| formula | space group | theory | result |
|---|---|---|---|
| CaPd$_2$Cu$_3$ | P6/mmm, no. 191 | r²SCAN | ratio of absorption cross-section to particle volume for a small sphere suspended in water at wavelengths of 400 to 700 nm 22 μm²/μm³; ratio of absorption cross-section to particle volume for a small sphere suspended in water at wavelengths of 700 to 1350 nm 6.6 μm²/μm³ |
| PbTiS2 | R-3m | r²SCAN | total magnetic moment per atom 0.12 μB/atom |
| UCoB$_4$ | Pbam, no. 55 | r²SCAN | N_6d(E$_F$) of U in states/(eV·U atom) 0.15; N_5f(E$_F$) of U in states/(eV·U atom) 1.41; N_3d(E$_F$) of Co in states/(eV·Co atom) 0.37; N_2p(E$_F$) of B in states/(eV·B atom) 0.050 |
| Ba$_5$Sm$_8$Mn$_4$O$_{21}$ | I4/m, no. 87 | r2SCAN+U | main component V$_{zz}$ of the EFG tensor at Mn 3.94 ×10²¹ V/m²; Mn quadrupolar asymmetry parameter η$_Q$ 0.14; Mn quadrupolar coupling magnitude 31.5 MHz; frequency of the uppermost Mn NQR line 9.40 MHz |
| La2SnSe | Cmcm | r2SCAN+rVV10 | shortest La–Se distance 2.98 Å; smallest tin–tin separation d$_{min}$ 3.10 Å |
| Y$_5$Sb$_2$ | C2/c, no. 15 | r2SCAN+rVV10 | average volume per atom 29.7 Å³/atom |
| Hf$_2$NiPt$_5$ | Pbam, no. 55 | r²SCAN | shortest Hf–Pt distance 2.73 Å; shortest Ni–Pt distance 2.76 Å |
| Pd$_6$Zn$_2$Bi | C2/m, no. 12 | r²SCAN | Im ε$_{inter}$ at ħω = 0.5 eV 80; Im ε$_{inter}$ at ħω = 0.75 eV 59; Im ε$_{inter}$ at ħω = 1 eV 42; Im ε$_{inter}$ at ħω = 1.25 eV 34; Im ε$_{inter}$ at ħω = 1.5 eV 30; Im ε$_{inter}$ at ħω = 2 eV 19 |